Calculated properties

MACE-MPA-0 (machine-learned potential) run on Mg-Lu-Zn compound MgLu₂Zn (P4/mmm, no. 123) (remark: without LO-TO splitting) finished: maximum zone-center phonon frequency (no LO-TO splitting) = 192 1/cm
SevenNet-l3i5+D3(BJ) (machine-learned potential) run on TaNb2P3 (Imm2) (remark: without LO-TO splitting) finished: maximum zone-center phonon frequency (no LO-TO splitting) = 343 1/cm
DFT-PBEsol run on RbAg₂RhF₆ (rubidium silver rhodium fluoride) (R3̄, no. 148), +1.6% biaxial strain in the (11-20) plane, other dimensions held (remark: without LO-TO splitting) finished: maximum zone-center phonon frequency (no LO-TO splitting) = 489 1/cm
rVV10 run on CrFe₂I₆ (chromium iron iodide) (C2/m, no. 12) (remark: without LO-TO splitting) finished: maximum zone-center phonon frequency (no LO-TO splitting) = 223 1/cm
DFT-PBEsol run on Nb-Zn-Ag compound NbZn₂Ag (P4/mmm, no. 123) (remark: without LO-TO splitting) finished: maximum zone-center phonon frequency (no LO-TO splitting) = 217 1/cm
DFT-PBEsol run on Ti-Pd-In compound Ti₆PdIn (Pm3̄, no. 200) (remark: without LO-TO splitting) finished: maximum zone-center phonon frequency (no LO-TO splitting) = 304 1/cm
r²SCAN+D3(BJ) run on In₃Te₄ (indium telluride) (R3̄m, no. 166), -1.5% uniaxial strain along [1-100] (remark: without LO-TO splitting) finished: maximum zone-center phonon frequency (no LO-TO splitting) = 161 1/cm
DFT-r2SCAN run on Al1 Ca3 Ga2 Nb1 O14 Si2 (C2, no. 5), +0.5% uniaxial strain along [100] (remark: without LO-TO splitting) finished: maximum zone-center phonon frequency (no LO-TO splitting) = 998 1/cm
vdW-DF2 run on Ga1 K1 S4 Si1 (I4̄, no. 82) (remark: without LO-TO splitting) finished: maximum zone-center phonon frequency (no LO-TO splitting) = 457 1/cm
DFT-PBEsol run on PtCu (Pmmn) (remark: without LO-TO splitting) finished: maximum zone-center phonon frequency (no LO-TO splitting) = 220 1/cm
DFT-HSE06 run on Ba-Ca-Ni compound BaCaNi (P2₁/m, no. 11) (remark: without LO-TO splitting) finished: maximum zone-center phonon frequency (no LO-TO splitting) = 177 1/cm
MACE-MPA-0 (machine-learned potential) run on Nb-Ni compound Nb₅Ni (Cmmm, no. 65), +2% biaxial strain in the (001) plane (remark: without LO-TO splitting) finished: maximum zone-center phonon frequency (no LO-TO splitting) = 204 1/cm
GFN1-xTB (tight binding) run on Ti3SO5 (P31m) (remark: without LO-TO splitting) finished: maximum zone-center phonon frequency (no LO-TO splitting) = 525 1/cm
DFT-PBEsol run on Y-Pd-Ag compound Y₂PdAg (P4/mmm, no. 123), +2% biaxial strain in the (110) plane (remark: without LO-TO splitting) finished: maximum zone-center phonon frequency (no LO-TO splitting) = 166 1/cm
DFT-PBEsol run on Zn4NiAu (P4/mmm) (remark: without LO-TO splitting) finished: maximum zone-center phonon frequency (no LO-TO splitting) = 214 1/cm
DFT (LDA) run on stannite Cu₂ZnSiTe₄ (remark: without LO-TO splitting) finished: maximum zone-center phonon frequency (no LO-TO splitting) = 353 1/cm
PET-OMat-S+D3(BJ) (machine-learned potential) run on Ba₃Ga₂WO₉ (barium gallium tungsten oxide) (P3̄m1, no. 164) (remark: without LO-TO splitting) finished: maximum zone-center phonon frequency (no LO-TO splitting) = 780 1/cm
HSE12s run on dimanganese nitride (P6₃/mmc, no. 194), +1.2% biaxial strain in the (0001) plane (remark: without LO-TO splitting) finished: maximum zone-center phonon frequency (no LO-TO splitting) = 644 1/cm
DFT-PBEsol run on As1 Au2 S4 Sb1 (P1, no. 1), -2% biaxial strain in the (010) plane (remark: without LO-TO splitting) finished: maximum zone-center phonon frequency (no LO-TO splitting) = 404 1/cm
PET-MAD-S 1.6 (machine-learned potential) run on In₂Ga₃AlSb₆ (indium gallium aluminum antimonide) (P3m1, no. 156) (remark: without LO-TO splitting) finished: maximum zone-center phonon frequency (no LO-TO splitting) = 316 1/cm
DFT-PBEsol run on NaAlZrO₄ (sodium aluminum zirconium oxide) (I4̄, no. 82) (remark: without LO-TO splitting) finished: maximum zone-center phonon frequency (no LO-TO splitting) = 824 1/cm
DFT-PBEsol run on BaAuAgGe₂ (barium gold silver germanide) (I4̄m2, no. 119) (remark: without LO-TO splitting) finished: maximum zone-center phonon frequency (no LO-TO splitting) = 187 1/cm
MACE-MPA-0 (machine-learned potential) run on Y-Zn-Ga-Al compound YZn₂GaAl (Imm2, no. 44) (remark: without LO-TO splitting) finished: maximum zone-center phonon frequency (no LO-TO splitting) = 251 1/cm
DFT-r2SCAN run on hexagonal ZrO (P-62m), +1.6% uniaxial strain along [1-100] (remark: without LO-TO splitting) finished: maximum zone-center phonon frequency (no LO-TO splitting) = 518 1/cm